Computed values

With DD-PBE0 on r2SCAN+rVV10 geometries, we obtain for perovskite BaZrO3 with 1 Zr for Ba and 1 Ba vacancy in 8 formula units (lowest arrangement found, stress-free, space group Pmm2) (remark: not checked against measurements) a theoretical energy gap of 5.24 eV. With DFT (r2SCAN), we obtain for an N vacancy near the interface of a Si<sub>3</sub>N<sub>4</sub> layer on the polar faces of GaN (3.7 Å deep in a-Si<sub>3</sub>N<sub>4</sub> on Ga-face GaN (0001), interface 1, 3 Si neighbours) (remark: one site in one model; shallow levels aren't counted; a nearby site is lower; a lower state of another sort isn't counted; the defect moves or rebonds away from this site; includes a wider rearrangement of the stack; probably a metastable form) an equilibrium charge state with E<sub>F</sub> = E<sub>VBM</sub> of GaN of 3 e. With rev-vdW-DF2, we obtain for an ordered monolayer of the phosphonic acid C18H39O3P (R-PO(OH)2 → RPO3* + H2, R = octadecyl) on bare Au(111) (4.58 molecules per nm², 1 per cell) (remark: this kind of calculation missed its lab check; such tilts were far too large; without the herringbone reconstruction) a chain tilt θ<sub>t</sub> away from the perpendicular to the surface of 38 °. With LAK on r2SCAN geometries, we obtain for the 12 In atoms in amorphous In-Ga-Zn oxide (In:Ga:Zn = 1:4:1) (defect-free, quenched sample 8) (remark: such values missed their lab check, which had only other elements; a learned potential made the glass) an average absolute nuclear quadrupole coupling constant C_Q of ¹¹⁵In across all sites of 166 MHz, a site-averaged magnitude of the ¹¹⁵In NMR quadrupolar coupling C_Q (3 sites with 5 O in the first coordination shell) of 170 MHz and a site-averaged magnitude of the ¹¹⁵In NMR quadrupolar coupling C_Q (7 sites with 6 O in the first coordination shell) of 151 MHz. Calculations on aluminum-site bismuth in monoclinic YAl<sub>3</sub>N<sub>4</sub> [Cm, No. 8] (chemically ordered alloy, host site 2a with 4-fold N coordination, d<sub>avg</sub> = 1.96 Å, in the growth limit that most favors the defect, μ_Bi = 0 eV and μ_Al = -2.23 eV vs. the elements) with r2SCAN with HSE06 band edges (remark: the host itself is unstable; the chemical potentials are unsure; not checked against measurements) yield a formation energy with the Fermi level at midgap of 2.81 eV. Calculations on a Cl atom (bonded to Ge of the surface) of the adsorbed product of the step SiCl3* → SiCl2* + Cl* (earlier: Si2Cl6 dissociates at its bond to SiCl3; SiCl3 = trichlorosilyl) on bare Ge(100), with buckled dimers (p(2×2)) (coverage 0.78 per nm²) with HSE06 ΔSCF on r2SCAN+rVV10 geometries (remark: not checked against measurements; the product may have lower forms) yield a Cl 2p3/2 binding energy shift relative to Cl bonded to Si in gas-phase Si<sub>2</sub>Cl<sub>6</sub> of -3.45 eV. Calculations on an O adatom on Al(100) with RPBE (remark: the same calculation in r2SCAN+rVV10 missed its lab check on barriers; the adatom is metastable, as it's lower once it enters or rearranges the surface; it may sink or react before it hops; the adatom is partly embedded, or the surface buckles under it) yield a surface migration energy by the hopping mechanism, easiest direction of 0.287 eV. Calculations on an N atom (bonded to 2 C and Si, and to Hf of the surface) of intact adsorbed SiH2(NMe2)2 on amorphous HfO<sub>2</sub> with 6.7 OH groups/nm² (0.84 nm⁻² coverage) with r2SCAN ΔSCF on r2SCAN+rVV10 geometries (remark: its lab check passed, but had no case like this; one small patch, and a learned potential made the glass) yield a binding energy E<sub>b</sub> of the nitrogen 1s level with respect to the vacuum level of the surface without adsorbates (calibrated to one measured line) of 403.54 eV. With PBEsol on HSE06 geometries, we obtain for the oxygen–oxygen complex (O<sub>i</sub>–O<sub>i</sub>) in hexagonal La<sub>2</sub>O<sub>3</sub> (charge -1, spin 1/2, about C1 symmetry, nucleus: La with 8 O at 2.34 to 2.87 Å, 2.71 Å from the atom with the most spin) (remark: this charge is never the stable one) an atomic spin population (Voronoi partitioning) of -0.003 electrons. With ωB97X-D3(BJ), we obtain for the transition state of the gas-phase protolysis SiH2I2 + (CH3)3CNH2 → SiH2INHC(CH3)3 + HI (singlet path) a magnitude of the imaginary wavenumber of 452 cm^-1 and a net charge of the first reactant fragment from Hirshfeld population analysis of -0.15 e. With RPBE//rev-vdW-DF2, we obtain for aluminum-assisted abstraction MoOCl<sub>4</sub>* + Al* → MoOCl<sub>3</sub>* + AlCl* on Mo(321) precovered with 5.4 Al per nm² (cell cross-section 1.11 nm^2) (remark: an adsorbed state may be short-lived; it may split as it lands; only an estimate, as no saddle converged) an activation energy relative to the separately adsorbed reactants of 0.41 eV. With r2SCAN on r2SCAN+rVV10 geometries, we obtain for the reaction Ge-Ge + H2S → Ge-SH + H-Ge of one molecule with one Ge-Ge bond in non-crystalline GeSe (representative site, Ge–Ge bond 2.6 Å, attacked Ge bound to 3 Se and 1 Ge, leaving Ge bound to 2 Se and 1 Ge at 94° and 103° to the bond) (remark: not checked against measurements; a learned potential made the glass; other bonds change too) an energy of the pre-reaction complex relative to the gas-phase molecule and the bare glass of 1.16 eV. With DFT (r2SCAN), we obtain for interstitial oxygen near the interface between amorphous ZrO<sub>2</sub> and the underlying amorphous Al<sub>2</sub>O<sub>3</sub> (on the a-Al<sub>2</sub>O<sub>3</sub> side, 5.1 Å from interface 2, bonds: 2 O at charge +2, 3 Al at charge -2, Fermi level at the valence band maximum of a-ZrO<sub>2</sub>, chemical potential from O<sub>2</sub> molecules) (remark: one site in one model; its depth differs with its charge; not checked against measurements) an E<sub>f</sub> (q = +2) of 0.28 eV and an E<sub>f</sub> (q = +1) of 0.72 eV. With transition-state theory on RPBE with r2SCAN+rVV10's prefactor, we obtain for a Zn adatom on Cu(110) (remark: the same calculation in r2SCAN+rVV10 missed its lab check on barriers) a jump rate per path along the easiest diffusion direction at 25 °C of 6.2e+08 s⁻¹, a jump rate per path along the easiest diffusion direction at 100 °C of 3.2e+09 s⁻¹, a jump rate per path along the easiest diffusion direction at 250 °C of 2.1e+10 s⁻¹ and a jump rate per path along the easiest diffusion direction at 400 °C of 5.9e+10 s⁻¹. With hybrid DFT (HSE06), we obtain for Ir on Zn's site in Zn4SeS3 [P-43m] (an ordered alloy, with the pure elements as reservoirs) (remark: a hybrid suits this metal reservoir poorly; not checked against measurements) a formation energy with the Fermi level at midgap of 3.40 eV, a defect charge state q (E<sub>F</sub> at midgap) of 0.00 e, a formation energy at the VBM for charge state +2 of 2.19 eV, a formation energy at the VBM for charge state +1 of 2.49 eV, a formation energy at the VBM for charge state 0 of 3.40 eV and a formation energy at the VBM for charge state -1 of 5.76 eV. With HSE06 ΔSCF on r2SCAN geometries, we obtain for an In atom (neighbours O at 2.05, 2.11, 2.12, 2.22 and 2.26 Å; nearest metal Zn at 3.01 Å; 2.66 Å from the defect) at interstitial H (charge +1; as a hydroxyl; nearest metals Ga at 2.6 Å, In at 2.7 Å, In at 2.8 Å, In at 2.9 Å and Zn at 3.3 Å) in a-In–Ga–Zn–O with cation ratio In:Ga:Zn = 5:1:6 (remark: not checked against measurements; a learned potential made the glass; without the cell's charged background, about 0.2 eV higher per unit of positive charge) an E<sub>B</sub>(In 3d) − ⟨E<sub>B</sub>(In 3d, defect-free film)⟩ of 0.53 eV. Calculations on the aqueous oxidation of the Si-As bond of SiH2(OH)-AsH2 (a cluster model of arsenic-doped silicon) by H2SO5 (microsolvated by 3 additional waters, 1 M etchant with its components preassociated, oxidation via a stepwise route) with r2SCAN-D4/SMD//B3LYP-D4 (remark: this method missed its lab check; the change with temperature is unreliable; B3LYP-D4 and ωB97M-V disagree, so the saddle may be misplaced) yield a per-bond log10 TST rate (rate in s⁻¹) for 1 M preassociated etchant at T = 80 °C of 5.5 and a per-bond log10 TST rate (rate in s⁻¹) for 1 M preassociated etchant at T = 130 °C of 5.3. Calculations on the aqueous cleavage of the Si-Si bond of SiF3-SiH2PH2 (a cluster model of phosphorus-doped silicon) by water (model with 3 extra explicit waters, reacting associatively in pure water) with PBE0-D3(BJ)/SMD//B3LYP-D4 (remark: this method missed its lab check; the change with temperature is unreliable) yield a common logarithm of the transition-state theory (TST) rate per bond per second in pure water at 80 °C of -1.3 and a common logarithm of the transition-state theory (TST) rate per bond per second in pure water at 160 °C of -0.2. Calculations on the reaction Al(dmap)I* → Al(dmap)* + I* on Al/Cu-terminated θ-CuAl2(101) (dmap: 1-dimethylamino-2-propoxide) with r2SCAN+rVV10//rev-vdW-DF2 (remark: this method puts whole depositions too far uphill) yield a Δ<sub>r</sub>E for separately adsorbed species of -0.09 eV. Calculations on the reaction C5H5* → C5H4* + H* (ligand's decomposition on a metal; following CpH → C5H5* + H) on clean W(110) (periodic surface cell, 1.13 nm²) with rev-vdW-DF2//r2SCAN+rVV10 (remark: not checked against measurements) yield an E<sub>rxn</sub> of -0.04 eV and a reaction energy for forming the product at the most favourable site found of -0.25 eV. With rev-vdW-DF2, we obtain for the reaction Ru(chd)(CO)3(g) + 3 H2O(g) → Ru(s) + C6H6(g) + 3 CO2(g) + 4 H2(g) (chd: 1,3-cyclohexadiene) (remark: this method missed its lab check, putting depositions too far uphill) a reaction energy (electronic) of 0.30 eV, a Gibbs reaction energy at 200 °C, all gases at 1 bar each of -2.51 eV, a Gibbs reaction energy at 300 °C, all gases at 1 bar each of -2.94 eV and a Gibbs reaction energy at 400 °C, all gases at 1 bar each of -3.38 eV. With detailed balance with unit sticking on optB88-vdW//rev-vdW-DF2, we obtain for Hdmap adsorbed on Al-terminated Ni2Al3(10-11) (Hdmap: 1-dimethylamino-2-propanol) (remark: the same calculation in rev-vdW-DF2 missed its lab check on binding energies) a log₁₀ of the desorption rate coefficient in s⁻¹ at 200 °C of 4.2, a log₁₀ of the desorption rate coefficient in s⁻¹ at 300 °C of 6.7 and a log₁₀ of the desorption rate coefficient in s⁻¹ at 400 °C of 8.4. With rev-vdW-DF2, we obtain for NiCl adsorbed on Al-terminated NiAl(100) a closest Ni(ads)–Al(surf) contact of 2.34 Å, a shortest adsorbate-surface Ni-Ni bond length of 2.77 Å, a closest Cl(ads)–Al(surf) contact of 2.32 Å and an intramolecular Ni–Cl bond length of the adsorbed species of 2.26 Å. Calculations on an O vacancy holding one H (charge 0; as H on metal; the missing O was bonded to 2 In and 1 Zn; nearest metals In at 1.9 Å, In at 2.1 Å, Zn at 2.1 Å, Ga at 3.3 Å and Zn at 3.4 Å) in amorphous InGaZnO4 (cooled at 3 K/ps) with HSE06 on r2SCAN geometries (remark: not checked against measurements; a learned potential made the glass; it may ionize in a larger cell; this form is never the stable one in HSE06) yield an RMS field spread σ<sub>B</sub> of the whole In, Ga and H EPR hyperfine pattern about its center of gravity of 426.0 mT, a residual In, Ga and H hyperfine-induced ESR width without the dominant nucleus (SD of the full spectrum about its centre) of 173.0 mT and a spin participation number divided by the number of atoms in the cell (N ≈ 170) of 0.048. With r2SCAN+rVV10, we obtain for initially bare 4H-SiC(11-20), after adsorbing 0.9 S per nm² (1.07 nm² cell) (remark: this method missed its lab check on level shifts) a VBM of the upper half of the slab vs. vacuum of -5.64 eV and a local LUMO energy in the slab's upper half (vacuum level as zero) of -4.64 eV. With rev-vdW-DF2, we obtain for Co4 cluster adsorbed on the clean (001) surface of monoclinic WO<sub>3</sub> (lowest total energy among the structures sampled, no cluster-surface reaction) (remark: the same calculation in r2SCAN+rVV10 missed its lab check; may include a change of the surface itself; an atom lies within the surface; includes the cost of raising sunken adatoms to the surface) a binding energy per atom relative to isolated adatoms (positive = bound) of 0.07 eV and a ΔE for detaching one adatom to infinite separation on the surface of 0.47 eV. Calculations on the reaction Ti(N(CH3)2)4* → Ti(CH3NCH2)(N(CH3)2)3* + H* on Si-terminated C54-TiSi2(111) precovered with 7.7 CH3 per nm² (cell cross-section 1.82 nm^2) with harmonic transition-state theory on RPBE//rev-vdW-DF2 (remark: the surface itself rearranges; may be too fast, as any rise to the separated fragments isn't counted; the reactant is unbound in this method, so this means little) yield a log₁₀ of the forward rate constant k<sub>f</sub> (s⁻¹) at 200 °C of -9.6, a log₁₀ of the forward rate constant k<sub>f</sub> (s⁻¹) at 300 °C of -5.9 and a log₁₀ of the forward rate constant k<sub>f</sub> (s⁻¹) at 400 °C of -3.2. Calculations on the surface reaction NH<sub>3</sub>* + Cl* → NH<sub>2</sub>* + HCl* on an Al/Cu-terminated η2-CuAl(001) slab in the b < c < a axis setting with rev-vdW-DF2 (remark: not checked against measurements) yield a Δ<sub>r</sub>E for separately adsorbed species of 1.31 eV. With RPBE ΔSCF on r2SCAN+rVV10 geometries, we obtain for an Al atom (bonded to C and 2 Cl, and to N of the surface) of intact adsorbed AlMeCl2 on bare TiN(100) (coverage 0.86 per nm²) (remark: its lab check passed, but had no case like this; its calibration, in a metal, may not carry over) a BE(Al 2p3/2) relative to the Fermi edge with single-line experimental calibration of 74.59 eV. With r2SCAN+rVV10, we obtain for the reaction N-Zr(C5H5)(NH2)(NMe2)* + NH3 → N-Zr(C5H5)(NH2)2* + HNMe2 (co-reactant's ligand exchange; following N-H* + ZrCp(NMe2)3 → N-Zr(C5H5)(NMe2)2* + HNMe2 and then N-Zr(C5H5)(NMe2)2* + NH3 → N-Zr(C5H5)(NH2)(NMe2)* + HNMe2; the grafted Zr is bonded to one NH of the surface) on β-Si3N4(0001) with 6.0 NH2 and 6.0 NH per nm² (1.50 nm² cell) (remark: this method missed its lab check on barriers) a transition-state energy above the adsorbed reactants of 0.91 eV, an E<sub>TS</sub> relative to the separated reactants of 0.50 eV and a transition-state energy relative to the adsorbed products of 0.43 eV. Calculations on substitutional P on the Pt site at the maximum of the generalized stacking fault energy (GSFE) curve for 1/6[11-2] slip on the (111) plane in cubic Pt [Fm-3m, No. 225] with DFT (r2SCAN) yield a Q<sub>Bader</sub>(P), site nearest the fault plane of 0.46 e, a d<sub>NN</sub>(P), site closest to fault plane of 2.285 Å, a net atomic charge of P from Bader analysis, far from the fault of 0.41 e, a nearest-neighbor distance of P far from the fault of 2.288 Å and a defect relaxation volume away from the fault, in the bulk-like region of 1.2 Å3. With rev-vdW-DF2, we obtain for O adatom on Rh(111) precovered with 11.9 F atoms per nm² (cell cross-section 1.01 nm^2) a q<sub>ads</sub> (Bader) of -0.62 e, a work function shift upon adsorption of 0.20 eV and a highest unscaled harmonic adsorbate frequency ω<sub>max</sub> of 516 cm^-1.